the reaction Ru(cyclo[CH2CHCHCHCHCH])(C6H6)* → Ru(C6H6)* + cyclo[CH2CHCHCHCHCH]* on Ru(10-11) by rev-vdW-DF2 (remark: this method puts whole depositions too far uphill) => reaction energy for separately adsorbed reactants and products -0.17 eV
loss of one O atom from adsorbed O3 to the Rh(111) surface, leaving O2* and O*, at a chlorine precoverage of 6.0 atoms per nm², simulation cell of 1.01 nm² in the surface plane by rev-vdW-DF2 (remark: not checked against measurements; an adsorbed state may be short-lived; it may split as it lands) => reaction energy for separately adsorbed reactants and products -2.05 eV
clean Mo(110), etch step CCl4(g) → CCl (on 3 Mo) + 3 Cl (each on 3 Mo) (CCl4 breaking its C-Cl bond), lateral cell area of 1.12 nm² by RPBE//r2SCAN+rVV10 (remark: not checked against measurements) => reaction energy ΔEr from the isolated reactants to the product -7.13 eV
amorphous SiO2 with 4.1 OH per nm², reaction O-H* + Mo(NtBu)2(NMe2)2 → O-Mo(NtBu)2(NMe2)* + HNMe2 (Mo(NtBu)2(NMe2)2 = bis(tert-butylimido)bis(dimethylamido)molybdenum) at a full inhibitor layer of acetic acid (bound by AcOH + OH* → C2H3O2* + H2O; 3.4 per nm²), less one molecule per cell,, 1.45 nm² cell by optB88-vdW//r2SCAN+rVV10 (remark: not checked against measurements; one patch of a glass that a learned potential made; the slab has a lower form) => reaction energy with the products still adsorbed, referenced to the separated reactants -1.84 eV
reaction Ir(acac)3* + H* → Ir(acac)2* + Hacac* on Ir(111), Hacac: acetylacetone (enol), acac: acetylacetonate by RPBE//rev-vdW-DF2 (remark: this method puts whole depositions too far uphill) => reaction energy for separately adsorbed reactants and products -0.32 eV
amorphous WO3 with 4.1 OH per nm² (a model of tungsten's native oxide), carrying the product of O-H* + Ru(EtCp)2 → O-Ru(EtCp)* + EtCpH, reaction Ru(EtCp)* + H2 → RuH* + EtCpH, lateral cell area: 1.46 nm² by rev-vdW-DF2//r2SCAN+rVV10 (remark: not checked against measurements; a structure isn't fully relaxed; one patch of a glass that a learned potential made; the reference surface relaxed to a lower form) => reaction energy with the products still adsorbed, referenced to the separated reactants 1.34 eV, gaseous product desorption energy 1.31 eV